Calculated properties

Compound	Symmetry	Method	Result
Ti$_{2}$NiPd$_{6}$	Fmmm, No. 69	r2SCAN meta-GGA	electric field gradient V$_{zz}$ at Ti 0.55 ×10²¹ V/m²; (V$_{xx}$ − V$_{yy}$)/V$_{zz}$ at the Ti site 0.00; Ti quadrupolar coupling magnitude 3.28 MHz; highest ν$_{NQR}$(Ti) 0.702 MHz; electric field gradient V$_{zz}$ at Ni -4.76 ×10²¹ V/m²; (V$_{xx}$ − V$_{yy}$)/V$_{zz}$ at the Ni site 0.20
C$_{18}$H$_{14}$FNO$_{3}$S	P-1, No. 2	r²SCAN+rVV10	nitrogen 2p occupation number per atom 3.9; DOS-weighted average of E − E$_{VBM}$ over occupied N 2p states -5.45 eV; sulfur 3p occupation number per atom 1.6; DOS-weighted average of E − E$_{VBM}$ over occupied S 3p states -7.82 eV; fluorine 2p occupation number per atom 5.2; DOS-weighted average of E − E$_{VBM}$ over occupied F 2p states -6.23 eV
Fr4ZnBi2	C2221	r²SCAN+rVV10	minimum zinc–bismuth bond distance d$_{min}$ 2.56 Å; minimum francium–bismuth bond distance d$_{min}$ 3.88 Å; minimum francium–zinc bond distance d$_{min}$ 3.89 Å
EuCuSeF	P4/nmm, No. 129	r2SCAN meta-GGA	selenium 4p occupation number per atom 4.8; DOS-weighted average of E − E$_{VBM}$ over occupied Se 4p states -4.92 eV; fluorine 2p occupation number per atom 5.5; DOS-weighted average of E − E$_{VBM}$ over occupied F 2p states -7.50 eV